Calculated properties

Calculations on the etch step (*O)2SiF2 + H(g) → (*O)SiHF2 + *O• (H• breaking the Si-O back bond, from the Si side) on a-SiO2 with 4.1 F atoms/nm² (at a site with one Si that starts bonded to F at 1.56, F at 1.58, O at 1.60 and O at 1.61 Å, whose 1.60 Å bond breaks, 1.45 nm² cell) with HSE06-D3(BJ)//r2SCAN+rVV10 with a ωB97M-V cluster correction (remark: r2SCAN+rVV10 missed its lab check on barriers; a lower path may exist; one patch of a glass that a learned potential made; one site of one small amorphous model; semilocal DFT tends to lower or remove radicals' barriers; the surface is metastable, as it has a lower form) yield an intrinsic activation barrier (referenced to the adsorbed reactants) of 2.62 eV, a ΔETS vs. isolated reactants of 2.65 eV, an activation energy of the reverse reaction of 0.69 eV and an overall reaction barrier, taken as the greatest climb from any state to one after it of 2.65 eV.